crystal; functional; iridium-hydrogen distance in the activated complex (bond being broken) [angstrom]; magnitude of the imaginary frequency at the transition state in the rigid-slab approximation [1/cm]; net atomic Bader charges summed over the adsorbate in the transition state [e]; zero-point energy correction to the forward activation energy [eV]
the reaction IrH(PF3)* → Ir(PF3)* + H* on Si-terminated IrSi(011) (axes b < a < c); rev-vdW-DF2; 2.53; 185; -0.73; -0.05